Computed values

At the r²SCAN+rVV10 level, CsTaO₂F₂ [P4/mmm, tetragonal] shows a ρ of 6.37 g/cc and a cohesive energy (E_coh) of 6.04 eV atom⁻¹.

According to r²SCAN, Mn2Rh2Al [I4/mmm] has a ρ of 8.27 g/cc, an energy relative to competing phases of 24 meV/atom, a cohesive energy (E_coh) of 4.88 eV atom⁻¹ and a DOS(EF) of 0.27 per eV per atom.

According to PBE, LaIr₂P₂ [I4/mmm, tetragonal] has a ρ of 10.66 g/cc, an energy relative to competing phases of 91 meV/atom, a cohesive energy (E_coh) of 6.12 eV atom⁻¹ and a DOS(EF) of 0.55 per eV per atom.

Measurements on ScF3 (Pm-3m) find a density of 2.5 g/cm³ and a cohesive energy of 5.86 eV per atom (heats of formation). According to PBE, ScF3 [Pm-3m] has a ρ of 2.52 g/cc, an energy relative to competing phases of -3966 meV/atom and a cohesive energy (E_coh) of 5.87 eV atom⁻¹.

At the r²SCAN level, Rb3NaPbO4 [P-1] shows a ρ of 4.84 g/cc, an energy relative to competing phases of 15 meV/atom and a cohesive energy (E_coh) of 3.32 eV atom⁻¹.

At the r²SCAN+rVV10 level, Mn₃SeS₂ [P6̄2m, hexagonal] shows a ρ of 4.83 g/cc, an energy relative to competing phases of 8 meV/atom and a cohesive energy (E_coh) of 4.24 eV atom⁻¹.

According to HSE06, Li₂NiFeO₄ [P2/m, monoclinic] has a ρ of 4.59 g/cc.

At the r²SCAN+rVV10 level, RbGd₂AgS₄ [Cmcm, orthorhombic] shows a ρ of 5.33 g/cc, an energy relative to competing phases of 13 meV/atom and a cohesive energy (E_coh) of 4.95 eV atom⁻¹.

According to r²SCAN, Li2GaBO4 [C2221] has a ρ of 3.60 g/cc, an energy relative to competing phases of 27 meV/atom and a cohesive energy (E_coh) of 5.31 eV atom⁻¹.

According to r²SCAN, Y₃Pt₂Ge₅ [Cmcm, orthorhombic] has a ρ of 8.33 g/cc, an energy relative to competing phases of 47 meV/atom, a cohesive energy (E_coh) of 5.22 eV atom⁻¹ and a DOS(EF) of 0.27 per eV per atom.

According to r²SCAN+rVV10, antiperovskite Mg₃SbN has a ρ of 4.26 g/cc, an energy relative to competing phases of -57 meV/atom and a cohesive energy (E_coh) of 3.39 eV atom⁻¹.

According to PBE, YCu₂O₄ [I4₁/a, tetragonal] has a ρ of 5.94 g/cc, an energy relative to competing phases of -32 meV/atom, a cohesive energy (E_coh) of 5.05 eV atom⁻¹ and a DOS(EF) of 0.12 per eV per atom.

In the lab, TaCo3 (α, Cu3Au type, Pm-3m) shows a density of 12.25 g/cm³ (X-ray density, metastable phase, X-ray diffraction). According to PBE, TaCo₃ [R3̄m, rhombohedral] has a ρ of 12.38 g/cc, an energy relative to competing phases of -71 meV/atom, a cohesive energy (E_coh) of 6.04 eV atom⁻¹ and a DOS(EF) of 0.87 per eV per atom.

According to PBE, NaFeO₃ [R3̄, rhombohedral] has a ρ of 3.71 g/cc and a cohesive energy (E_coh) of 4.42 eV atom⁻¹.

According to r²SCAN+rVV10, Li2Cr3V2S8 [P-3m1] has a ρ of 3.49 g/cc, an energy relative to competing phases of 61 meV/atom and a cohesive energy (E_coh) of 4.48 eV atom⁻¹.

At the PBE level, RbCrCl3 [C2/c] shows a ρ of 2.85 g/cc, an energy relative to competing phases of 57 meV/atom and a cohesive energy (E_coh) of 3.26 eV atom⁻¹.

According to r²SCAN, Co2Be9Si [P-4m2] has a ρ of 3.90 g/cc and a cohesive energy (E_coh) of 4.25 eV atom⁻¹.

At the r²SCAN+rVV10 level, K₂PdBi₂ [Cmcm, orthorhombic] shows a ρ of 6.23 g/cc, a cohesive energy (E_coh) of 2.63 eV atom⁻¹ and a DOS(EF) of 0.503 per eV per atom.

At the r²SCAN level, SrO₃ [Aea2, orthorhombic] shows a ρ of 3.95 g/cc, an energy relative to competing phases of 67 meV/atom and a cohesive energy (E_coh) of 4.09 eV atom⁻¹.

According to r²SCAN, ThCo [R3̄m, rhombohedral] has a ρ of 10.46 g/cc, a cohesive energy (E_coh) of 5.35 eV atom⁻¹ and a DOS(EF) of 0.575 per eV per atom.

According to r²SCAN+rVV10, WXe₂Cl₆ [Fm3̄m, cubic] has a ρ of 3.53 g/cc, an energy relative to competing phases of 25 meV/atom and a cohesive energy (E_coh) of 2.69 eV atom⁻¹.

According to r²SCAN+U, Cd3Cr2O6 [C2/m] has a ρ of 6.76 g/cc.

When Li2S (Fm-3m) is measured, the density is 1.66 g/cm³ (given as specific gravity) and the cohesive energy is 3.59 eV per atom (heats of formation). According to r²SCAN, antifluorite Li₂S [Fm3̄m, cubic] has a ρ of 1.66 g/cc, an energy relative to competing phases of -798 meV/atom and a cohesive energy (E_coh) of 3.55 eV atom⁻¹.

According to PBE, elpasolite Cs₂NaLuF₆ has a ρ of 5.01 g/cc, an energy relative to competing phases of -44 meV/atom and a cohesive energy (E_coh) of 4.67 eV atom⁻¹.

At the r²SCAN level, LiPbLuO₄ [Cmc2₁, orthorhombic] shows a ρ of 8.95 g/cc and a cohesive energy (E_coh) of 5.08 eV atom⁻¹.

According to r²SCAN+U, Sr₄Fe₂Ti₂O₁₁ [Cmmm, orthorhombic] has a ρ of 5.14 g/cc and an energy relative to competing phases of 21 meV/atom.

Measurements on FeOF (rutile, P42/mnm) find a density of 4.58 g/cm³ (X-ray density, X-ray cell). At the r²SCAN+U level, FeOF [P1, triclinic] shows a ρ of 4.51 g/cc and an energy relative to competing phases of 28 meV/atom.

At the r²SCAN+rVV10 level, InAlTe₂ [I4/mcm, tetragonal] shows a ρ of 5.44 g/cc, an energy relative to competing phases of -9 meV/atom and a cohesive energy (E_coh) of 3.30 eV atom⁻¹.

At the r²SCAN level, Mn₂Os [Cmcm, orthorhombic] shows a ρ of 12.35 g/cc, a cohesive energy (E_coh) of 4.93 eV atom⁻¹ and a DOS(EF) of 0.721 per eV per atom.

At the r²SCAN+rVV10 level, RbEuBr₃ [Pnma, orthorhombic] shows a ρ of 4.31 g/cc, an energy relative to competing phases of 30 meV/atom and a cohesive energy (E_coh) of 3.72 eV atom⁻¹.

According to r²SCAN+rVV10, NiPtZn₂ [Pnma, orthorhombic] has a ρ of 12.50 g/cc, an energy relative to competing phases of 40 meV/atom, a cohesive energy (E_coh) of 4.01 eV atom⁻¹ and a DOS(EF) of 0.39 per eV per atom.

At the PBE level, SmTl [P4/mmm, tetragonal] shows a ρ of 10.26 g/cc, an energy relative to competing phases of -32 meV/atom and a DOS(EF) of 0.70 per eV per atom.